Simulation summary

With RPBE//r2SCAN+rVV10, we obtain for the reaction NH2(surface) + 1/2 F2(g) → F(surface) + 1/2 N2(g) + H2(g) on rearranged form of α-cristobalite SiO2(101) with NH2, after replacing 0.6 NH2 per nm² by F (1.63 nm² cell) (remark: not checked against measurements; the surface is metastable, as it has a lower form) an average reaction energy from zero to this coverage of -2.78 eV.